compound & space group & functional & remark & energy relative to the composition-weighted average of ZrC and TaC in their Fm3̄m forms [meV/atom] \\
\hline
ZrTa₃C₄ & Pm3̄m, no. 221 & PBE & doubtful & -9.321 \\